Ni₂MnFe in F4̄3m, no. 216 by PBEsol (remark: not the ground state) => mean Fermi velocity 1.763 10⁵ m/s, spin polarisation near the Fermi level -10.14 %, largest spin moment on one atom 2.842 μB
indium monotelluride in P6₃/mmc, no. 194 by LDA (remark: doubtful) => mean Fermi velocity 7.157 10⁵ m/s
hcp Rh in P63/mmc by r2SCAN => mean Fermi velocity 4.190 10⁵ m/s, shear modulus (Hill average) 110.5 GPa, Young's modulus (Hill average) 293.2 GPa, elastic constant C11 464.1 GPa, elastic constant C12 177.6 GPa, elastic constant C13 194.9 GPa; vs measured: Rh (fcc, Fm-3m): shear modulus 147 GPa, Young's modulus 372 GPa
SnGe in P6₃/mmc, no. 194 by MS2 (remark: doubtful) => mean Fermi velocity 9.866 10⁵ m/s
CuSiSb₂ in P4/mmm, no. 123, at 4 GPa by AM05 (remark: doubtful) => mean Fermi velocity 10.27 10⁵ m/s
CoFe in Pm3̄m, no. 221, on the lattice of FePd by PBEsol => mean Fermi velocity 4.360 10⁵ m/s, largest spin moment on one atom 2.957 μB; vs measured: unstrained CoFe (Pm-3m): ordered moment 2.8 μB (for Fe, ordered alloy, approximate, neutron diffraction and magnetization)
Pb₂CGe in R3m, no. 160, +1.8% shear strain between [0001] and [1-100] by SCAN (remark: doubtful) => mean Fermi velocity 8.458 10⁵ m/s
PtSiCSn in R3m, no. 160, on the lattice of PbSiCSn by PBE => mean Fermi velocity 6.073 10⁵ m/s